Calculations on the reaction Ru(CH2CHCHCH2)(PhEt)* → Ru(CH2CHCHCH2)* + PhEt* on Ru(10-15) precovered with 1.2 PhEt per nm² (1.69 nm² cell, PhEt: ethylbenzene) with harmonic transition-state theory on rev-vdW-DF2 (remark: this method missed its lab check on clean surfaces' barriers; the barrier may be too high, as the path starts above the reactants' lowest state; the saddle has no imaginary mode on a rigid slab; may be too fast, as any rise to the separated fragments isn't counted) yield a log10(reaction probability per collision from the gas) at 300 °C, site blocking by the layer ignored of 0.0.

Calculations on the reaction Ir(cod)(Cp)* → Ir(Cp)* + cod* on Ir(211) precovered with 1.6 (Cp) per nm² (1.82 nm² cell, cod: 1,5-cyclooctadiene) with harmonic transition-state theory on optB88-vdW//rev-vdW-DF2 (remark: the same calculation in rev-vdW-DF2 missed its lab check on clean surfaces' barriers; the barrier may be far too high, as the path may not begin at the reactant's lowest pose; the path may rise further; any barrier to entering the layer is left out; only an estimate, as no saddle converged; may be too fast, as any rise to the separated fragments isn't counted) yield a log10(reaction probability per collision from the gas) at 300 °C, site blocking by the layer ignored of -1.3.

With harmonic transition-state theory on rev-vdW-DF2, we obtain for the reaction Ti(N(CH3)2)3(Cp)* → Ti(N(CH3)2)2(Cp)* + N(CH3)2* on Si-terminated C54-TiSi2(111) precovered with 17.6 Ti per nm² (1.82 nm² cell) (remark: this method missed its lab check on clean surfaces' barriers; the surface itself rearranges; may be too fast, as any rise to the separated fragments isn't counted) a log10 of the reaction probability per incident gas molecule at 300 °C of 0.0.

Calculations on the reaction Si2H6* → SiH3SiH2* + H* on Si-terminated Mo3Si(110) precovered with 17.7 F per nm² (1.35 nm² cell) with harmonic transition-state theory on rev-vdW-DF2 (remark: this method missed its lab check on clean surfaces' barriers; the surface itself rearranges; the layer rearranges into a higher form than its reference, and a lower one may exist) yield a log10(reaction probability per collision from the gas) at 300 °C, site blocking by the layer ignored of -24.8.

Calculations on the reaction MoCp(CO)2(NO)* → Mo(cyclo[CCHCHCHCH])(CO)2(NO)* + H* on Mo(110) precovered with 9.1 CO per nm² (in-plane cell area 1.75 nm²) with harmonic transition-state theory on r²SCAN+rVV10//rev-vdW-DF2 (remark: the same calculation in rev-vdW-DF2 missed its lab check on clean surfaces' barriers; the barrier may be too high, as the path starts above the reactants' lowest state; the layer rearranges into a higher form than its reference, and a lower one may exist; any barrier to entering the layer is left out; may be too fast, as any rise to the separated fragments isn't counted) yield a log10(reaction probability per collision from the gas) at 300 °C, site blocking by the layer ignored of 0.0.

With harmonic transition-state theory on optB88-vdW//rev-vdW-DF2, we obtain for the reaction Al(N(CH3)2)3* → Al(N(CH3)2)2* + N(CH3)2* on Al/Ni-terminated NiAl(110) precovered with 1.2 iPr-dad per nm² (1.64 nm² cell, iPr-dad: 1,4-diisopropyl-1,4-diazabutadiene) (remark: the same calculation in rev-vdW-DF2 missed its lab check on clean surfaces' barriers; any barrier to entering the layer is left out; may be too fast, as any rise to the separated fragments isn't counted) a log10(reaction probability per collision from the gas) at 300 °C, site blocking by the layer ignored of 0.0.

Calculations on the reaction Ru(C6H6)(chd)* → Ru(chd)* + C6H6* on Al-terminated RuAl(100) precovered with 4.3 C2H5 per nm² (1.61 nm² cell, chd: 1,3-cyclohexadiene) with harmonic transition-state theory on RPBE//rev-vdW-DF2 (remark: the barrier may be too high, as the path starts above the reactants' lowest state; the saddle has no imaginary mode on a rigid slab; may be too fast, as any rise to the separated fragments isn't counted) yield a log10(reaction probability per collision from the gas) at 300 °C, site blocking by the layer ignored of -41.2.

With harmonic transition-state theory on RPBE//rev-vdW-DF2, we obtain for the reaction Mo((CH3)3CN)2(N(CH3)2)2* → Mo((CH3)3CN)2(N(CH3)2)* + N(CH3)2* on Si-terminated tetragonal MoSi2(112) precovered with 4.8 CH3 per nm² (in-plane cell area 1.65 nm²) (remark: the surface itself rearranges; the layer rearranges into a higher form than its reference, and a lower one may exist; may be too fast, as any rise to the separated fragments isn't counted) a log10(reaction probability per collision from the gas) at 300 °C, site blocking by the layer ignored of -61.8.

Calculations on the reaction HI* → H* + I* on Rh(111) precovered with 7.0 Cl per nm² (1.01 nm² cell) with harmonic transition-state theory on RPBE//rev-vdW-DF2 (remark: any barrier to entering the layer is left out) yield a log10(reaction probability per collision from the gas) at 300 °C, site blocking by the layer ignored of -8.8.

Calculations on the surface reaction SiH3N(CH3)2* → SiH2N(CH3)2* + H* on CsCl-type RuSi (110), Ru/Si-terminated, carrying 7.2 Cl per nm² beforehand (in-plane cell area 0.97 nm²) with harmonic transition-state theory on optB88-vdW//rev-vdW-DF2 (remark: the same calculation in rev-vdW-DF2 missed its lab check on clean surfaces' barriers; the barrier may be too high, as the path starts above the reactants' lowest state; the surface itself rearranges; the layer rearranges into a higher form than its reference, and a lower one may exist; may be too fast, as any rise to the separated fragments isn't counted) yield a log10(reaction probability per collision from the gas) at 300 °C, site blocking by the layer ignored of -0.2.